{"formula": "the reaction MoH2Cp2* + H* → MoH2(Cp)* + CpH* on Mo(110)", "xc": "rev-vdW-DF2", "remark": "the saddle is only one stage's, and another may be higher; the barrier may be far too high, as the path may not begin at the reactant's lowest pose; DFT didn't follow the whole path", "Mo-C bond length in the transition state (breaking bond) [Å]": 3.35, "C-H bond length in the transition state (forming bond) [Å]": 1.19, "magnitude of the TS imaginary frequency with the slab atoms held fixed [cm⁻¹]": 64, "net Bader charge on the adsorbate in the activated complex [e]": -1.36, "zero-point energy contribution to the forward activation barrier [eV]": 0.12}